First-principles data

adsorbed CH3C(C)(CH3)NH2 on Ru(0001) | rev-vdW-DF2 | Bader charge on the adsorbate (net): -0.34 e | adsorption-induced work function change at a coverage of one adsorbate per 1.02 nm²: -1.14 eV | highest harmonic vibrational frequency of the adsorbate: 3422 cm-1
SiMe3(NMe2) adsorbed on α-cristobalite SiO2(101) with 4.9 Si-CH3 per nm², coverage 0.61 per nm², intact | r²SCAN+rVV10 | Bader charge on the adsorbate (net, positive for electron loss): 0.02 e | ΔE_vac on adsorption: -0.04 eV
SiH3 adsorbed on Br-precovered Mo(110) with 6.2 Br atoms per nm², in-plane cell area 1.12 nm² | rev-vdW-DF2 (remark: an adsorbed state may be short-lived) | Bader charge on the adsorbate (net): -0.39 e | work function change upon adsorption, ΔΦ: 0.07 eV | highest harmonic vibrational frequency of the adsorbate: 2109 cm-1
CH2 adsorption on Si(100)-2×1 with a single H on each atom of every dimer, associative (non-dissociative) adsorption at 0.85 nm⁻² | r²SCAN+rVV10 (remark: at best metastable, as a reacted form is lower in r2SCAN+rVV10; a bond of the surface opens) | Bader charge on the adsorbate (net, positive for electron loss): -1.28 e | ΔE_vac on adsorption: 0.09 eV | absolute Hirshfeld spin moment of the adsorbate: 0.00 μ_B